DFT results

Within PET-OMat-S (machine-learned potential), Ga₂Al₅P₄As₃ in R3m is found to have an enthalpy of formation of -0.51 eV per atom. BeHgZnS₃ (beryllium mercury zinc sulfide) in Imm2 (biaxially strained by -0.75% in the (100) plane) was studied in PET-OMAD-S (machine-learned potential), where its E_strain equals 0.949 meV/atom and its avg. in-plane stress (+ = tension) equals -1.045 GPa. La4In2O in I4/mmm was studied in HSE06, where its DOS near EF (about ±0.2 eV) equals 0.404 states/eV per atom, its GH equals 29.14 GPa, its VRH-averaged elastic modulus E equals 74.60 GPa, its stiffness matrix element C11 equals 111.8 GPa, its stiffness matrix element C12 equals 39.15 GPa and its stiffness matrix element C13 equals 33.39 GPa. CO₂ in Pnma (at 1 GPa) was studied in TASK, where its calculated bandgap equals 9.11 eV.